Simulation summary

InSc5N6 in P4/mmm, -1% (001) biaxial strain
functional: DFT (r2SCAN)
strain normal to the (001) plane: 0.656 %

Al2Cu4NbTi in P4/mmm, +1% (001) biaxial strain
functional: DFT (r2SCAN)
strain normal to the (001) plane: -1.315 %

ordered Sn0.5Si6.5Pb in P-42m, -1.2% (001) biaxial strain
functional: DFT (r2SCAN)
strain normal to the (001) plane: 0.935 %

In3Rh2Ru in I4/mmm, +2.25% (001) biaxial strain
functional: DFT (r2SCAN)
strain normal to the (001) plane: -2.129 %

Mn3CoNi4 in P4/mmm, +1.5% biaxial strain in the (001) plane
functional: DFT-PBEsol
strain normal to the (001) plane: -1.315 %

InAuMg2S4 in I-42m, +2% (001) biaxial strain
functional: hybrid DFT (HSE06)
strain normal to the (001) plane: -2.970 %

RuCaBa2Se6 in I4/m, -1.2% (001) biaxial strain
functional: DFT (r2SCAN)
strain normal to the (001) plane: 0.590 %

In2CaTe4 in I422, -4.5% (001) biaxial strain
functional: hybrid DFT (HSE06)
strain normal to the (001) plane: 1.796 %